Simulation summary

Task: estimate the r2SCAN meta-GGA result for interstitial H in ordered Hf<sub>0.5</sub>Zr<sub>0.5</sub>O<sub>2</sub> (Pc) (polar orthorhombic phase, Hf and Zr in alternate (001) planes, charge -1) (remark: such values missed their lab check, which had only other elements).
Answer: Zr 3d initial-state CLS (binding-energy scale, perfect-crystal reference) of one atom at a distance of 1.9 Å from the defect centre -0.36 eV, Zr 3d initial-state CLS (binding-energy scale, perfect-crystal reference) of one atom at a distance of 3.1 Å from the defect centre -0.10 eV and Zr 3d initial-state CLS (binding-energy scale, perfect-crystal reference) of one atom at a distance of 4.1 Å from the defect centre -0.36 eV